| formula | symmetry | case | functional | E_surf [J/m^2] |
|---|---|---|---|---|
| InAsSe (101) | Pnma, #62 | - | r2SCAN+rVV10 | 0.6 |
| MgGeAs2 | I-42d | (102) surface | r²SCAN | 0.7 |
| ordered Mg0.5Hg0.5GeP2 (211) | I-4, #82 | - | r²SCAN | 0.8 |
| TcIr3 (0001) | P63/mmc, #194 | - | r²SCAN | 2.6 |
| YAl3Ge3 (001) | Cmc21, #36 | - | r²SCAN | 0.7 |
| fcc Pr (331) | Fm-3m, #225 | - | r2SCAN+rVV10 | 1.0 |
| Na2MgSnTe4 (11-1) | C2, #5 | - | r2SCAN+rVV10 | 0.3 |
| VIrBe4 | F-43m | (110) surface | r²SCAN | 2.8 |